1. amorphous InGaZnO4 (cooled at 270 K/ps), O atom (bonded to 1 In and 2 Ga; 3.39 Å from the defect) at interstitial H (charge -1; as H on metal; nearest metals Ga at 1.6 Å, Zn at 2.5 Å, Zn at 2.8 Å, Ga at 3.1 Å and Ga at 3.2 Å): LAK on r²SCAN geometries (remark: such values missed their lab check; a learned potential made the glass; usually not the lowest form at this charge) quadrupole coupling C_Q of ¹⁷O 4.40 MHz
2. gallium mononitride (GaN), complex of Cd at the Ga position and the H interstitial, charge 0, Cs symmetry, local vibrational mode: the 2nd highest of 4, a bend or wag of H across its bond to N: DFT-r2SCAN share of the mode's kinetic energy (on the defect's H) 0.97, angle of the motion from the c axis (for the defect's H) 20 degrees
3. gaseous RuCl2(CO)4, name: tetracarbonyldichlororuthenium: ωB97M-V//ωB97X-D3(BJ) change in the cation's energy on relaxing from the neutral's geometry -0.50 eV, change in the anion's energy on relaxing from the neutral's geometry (the anion is in loosely held pieces) -0.92 eV
4. Ir(Me-amd)(CO)2 adsorbed on Ir(111), Me-amd: N,N'-dimethylacetamidinate: detailed balance with unit sticking on r²SCAN+rVV10//rev-vdW-DF2 (remark: the same calculation in rev-vdW-DF2 missed its lab check on binding energies) log10 of the desorption rate constant in s⁻¹ (200 °C) -22.7, log10 of the desorption rate constant in s⁻¹ (300 °C) -15.5, log10 of the desorption rate constant in s⁻¹ (400 °C) -10.4